DFT results

tetragonal Fr1 O6 Ta1 U1 (P4₁, no. 76) | r2SCAN meta-GGA | calculated direct band gap: 2.11 eV
Li2Hg3 (P4/mbm) | DFT (PBEsol) | average volume per atom: 18.9 Å^3/atom